{"compound": "K₂ScF₅", "space_group": "P4/mmm", "method": "LDA", "ΔEf [eV/atom]": -3.55}
{"compound": "Ga₂GeS", "space_group": "I4̄2d", "method": "MACE-MPA-0 (machine-learned potential)", "ΔEf [eV/atom]": -0.28}
{"compound": "In₇P₂Sb₅", "space_group": "R3m", "method": "PET-MAD-S 1.6+D3(BJ) (machine-learned potential)", "ΔEf [eV/atom]": -0.20}
{"compound": "rhombohedral LaCuO₃", "method": "MS-PBEl", "remark": "doubtful: it includes the strain energy of another functional's geometry", "ΔEf [eV/atom]": -1.98}
{"compound": "AgAlSe₂", "space_group": "P3m1", "method": "HSE06", "ΔEf [eV/atom]": -0.68}
{"compound": "CrAuTe₄", "space_group": "P2/m", "method": "r2SCAN", "remark": "not the ground state", "ΔEf [eV/atom]": -0.25}
{"compound": "Hf3GaN2", "space_group": "Immm", "method": "PET-OMAD-S (machine-learned potential)", "ΔEf [eV/atom]": -1.13}
{"compound": "Cd₄SSeTe₂", "space_group": "P3m1", "method": "LDA", "ΔEf [eV/atom]": -0.46}
{"compound": "Ag₂CdSnSe₄", "space_group": "I4̄2m", "method": "HSE06", "remark": "doubtful: it includes the strain energy of another functional's geometry", "ΔEf [eV/atom]": -0.45, "lab value": "Ag2CdSnSe4 (orthorhombic, Cmc21): formation enthalpy = -300.8 kJ/mol (298 K, EMF)"}
{"compound": "Ca₆NiPd₂In₃", "space_group": "Cmmm", "method": "PET-OMat-S (machine-learned potential)", "remark": "doubtful: it relaxed to a cell whose proportions differ from the given one's by over 8%", "ΔEf [eV/atom]": -0.44}
{"compound": "Fe₂P₂O₇", "space_group": "C2/m", "method": "rMS-RPBEl", "remark": "doubtful: it includes the strain energy of another functional's geometry", "ΔEf [eV/atom]": -1.66}
{"compound": "Zr₅MoN₆", "space_group": "P3̄m1", "method": "HSE06", "remark": "doubtful: it includes the strain energy of another functional's geometry", "ΔEf [eV/atom]": -1.54}
{"compound": "Na₄BaP₂", "space_group": "R3̄m", "method": "AM05", "ΔEf [eV/atom]": -0.52}
{"compound": "LiAgTe", "space_group": "F-43m", "method": "MACE-MPA-0 (machine-learned potential)", "ΔEf [eV/atom]": -0.56}
{"compound": "ZnCdTe₂", "space_group": "Pmc2₁", "method": "PET-OMat-S (machine-learned potential)", "ΔEf [eV/atom]": -0.46}
{"compound": "InGa₅As₃Sb₃", "space_group": "P3m1", "method": "LDA", "remark": "doubtful: it includes the strain energy of another functional's geometry", "ΔEf [eV/atom]": -0.17}
{"compound": "Sr2ZnAgP2", "space_group": "P-6m2", "method": "PBEsol", "ΔEf [eV/atom]": -0.71}
{"compound": "Al₄NAs₂Bi", "space_group": "I4̄", "method": "PBEsol", "ΔEf [eV/atom]": -0.34}
{"compound": "V₄GaSn", "space_group": "P4/mmm", "method": "SevenNet-l3i5 (machine-learned potential)", "ΔEf [eV/atom]": -0.15}
{"compound": "Al5PSb4", "space_group": "R3m", "method": "PBEsol", "ΔEf [eV/atom]": -0.16}
{"compound": "In₅Ga₂Sb₇", "space_group": "I4̄m2", "method": "r2SCAN", "ΔEf [eV/atom]": -0.22}
{"compound": "CrCu₃Te₂Se₂", "space_group": "Cmm2", "method": "PBEsol", "ΔEf [eV/atom]": -0.16}
{"compound": "Rb₂CdF₂Br₂", "space_group": "I4/mmm", "method": "PBEsol", "ΔEf [eV/atom]": -2.03}
{"compound": "Ti₄N₂PSe", "space_group": "P6̄m2", "method": "HSE06", "remark": "doubtful: it includes the strain energy of another functional's geometry", "ΔEf [eV/atom]": -1.50}